Calculated properties

Q: What does r2SCAN give for the (110) surface of GaAlAsSb (space group Pmc21) (14.4 Å film)?
A: The ionization potential is 5.05 eV.

Q: What does LDA give for a (010)-oriented monoclinic InGaBP3 surface (space group Cm) (thickness t = 9.1 Å)?
A: The ionization potential is 5.45 eV.

Q: What does EV93 give for a 2D form of monoclinic TiMo2S5Se (space group Cm) (2-layer-thick film) (remark: doubtful)?
A: The ionization potential is 5.52 eV.

Q: What does LDA give for a neutral Bi vacancy (V_Bi) in a sheet of CaBi2S4 (28-atom simulation cell) (remark: doubtful)?
A: The ionization potential is 5.68 eV.